Ge2SnTiO6 (Fm-3m), at 3 GPa
functional: GGA-PBE
theoretical electronic band gap: 1.92 eV

SnZrPb2Se6 (Cm)
functional: PBE0@PBE
theoretical electronic band gap: 2.04 eV

scandium tellurate (R-3)
functional: GGA-PBEsol
theoretical electronic band gap: 2.79 eV

alpha-quartz-type gallium arsenate (P3_121), (10-10) plane strained biaxially by +1.6%, remaining dimensions unchanged
functional: HSE06@PBE
theoretical electronic band gap: 5.08 eV

Li2CSe3 (C2/m)
functional: HSE06@PBE
remark: doubtful: the step to a band edge, which was taken from another method's bands, may not hold here
theoretical electronic band gap: 1.04 eV

InGaPAs (Cm), -1.5% biaxial strain in the (001) plane
functional: HSE06@PBE
theoretical electronic band gap: 0.84 eV

Sn2PtS4Se2 (P3m1)
functional: PBE+D3(BJ)
theoretical electronic band gap: 0.16 eV

TaPtS2Se2 (P-3m1), +0.5% biaxial strain in the (0001) plane
functional: MS2
theoretical electronic band gap: 0.00 eV

NiCoB2 (Pmn2_1), uniaxial [100] strain of -1.5%
functional: DFT-LDA
theoretical electronic band gap: 0.00 eV

zinc tin nitride (Pca2_1)
functional: HSE
theoretical electronic band gap: 0.77 eV

titanium orthosilicate (Pmma)
functional: HSE
theoretical electronic band gap: 4.85 eV

Si2CGe (I-42d), +1.5% (100) biaxial strain
functional: PBE0@PBE
theoretical electronic band gap: 1.68 eV

HfSi5N8 (R-3m)
functional: GGA-PBEsol
theoretical electronic band gap: 1.77 eV

B2 AuTi
functional: DFT-LDA
theoretical electronic band gap: 0.00 eV

ordered Hg0.5Zn0.5Te (P3m1), uniaxial [0001] strain of +0.5%
functional: DFT-LDA
remark: doubtful: so small a gap may close between the k-points
theoretical electronic band gap: 0.04 eV

BiCuTe2 (R-3m), under 6 GPa pressure
functional: GGA-PBEsol
theoretical electronic band gap: 0.00 eV

PNbS4 (I-4), (001) plane strained biaxially by +2%, remaining dimensions unchanged
functional: GGA-PBEsol
theoretical electronic band gap: 0.00 eV

GaIn5As6 (P-4m2), under 0.5 GPa pressure
functional: GGA-PBEsol
theoretical electronic band gap: 0.00 eV

ordered SnTe1.5S0.5 (Cm), +3% (010) biaxial strain
functional: DFT-LDA
theoretical electronic band gap: 0.00 eV

HgRb2F4 (I4/mmm), under 2 GPa pressure
functional: GGA-PBEsol
theoretical electronic band gap: 1.83 eV

InScAl2N4 (P2/m)
functional: DFT-LDA
theoretical electronic band gap: 1.75 eV

Ga4TeSe3 (P3m1), -1.5% uniaxial strain along [1-100]
functional: DFT-LDA
theoretical electronic band gap: 0.32 eV

hexagonal YAlO3 (P63/mmc)
functional: PBE0
theoretical electronic band gap: 6.10 eV

MoCrS4 (P-6m2)
functional: DFT-LDA
theoretical electronic band gap: 0.21 eV